Calculated properties

HSE06 predicts that cubic Nb₆MnIn [Pm-3] (remark: without LO-TO splitting) has a highest Γ-point phonon frequency of 285 cm⁻¹. MACE-MPA-0 (machine-learned potential) gives monoclinic AgHgInTe₃ [Cm] (remark: without LO-TO splitting) a highest Γ-point phonon frequency of 159 cm⁻¹. GFN1-xTB (tight binding) gives tetragonal Pb₆CdSe₇ [I4/mmm] (remark: without LO-TO splitting) a highest Γ-point phonon frequency of 175 cm⁻¹. SG4 gives LaGa2 [P6/mmm] (+2% uniaxial strain along [1-100], other dimensions held) (remark: without LO-TO splitting) a highest Γ-point phonon frequency of 241 cm⁻¹.